DFT results

amorphous-phase InGaZnO4, O atom (neighbours Zn at 2.10 Å (which has 4 O), In at 2.11 Å (4 O), In at 2.28 Å (5 O), In at 2.42 Å (5 O); 2.45 Å from the defect) at an O vacancy (charge 0; the missing O was bonded to 3 In; nearest metals In at 1.7 Å, In at 1.8 Å, In at 2.1 Å, Zn at 3.1 Å and In at 3.2 Å); r2SCAN with half a core hole (remark: such values missed their lab check; a learned potential made the glass); ΔE_onset (O K-edge XAS, relative to the same atom without the defect) -0.55 eV; centre-of-gravity shift of the O K-edge absorption spectrum with respect to the same atom in the defect-free cell -0.63 eV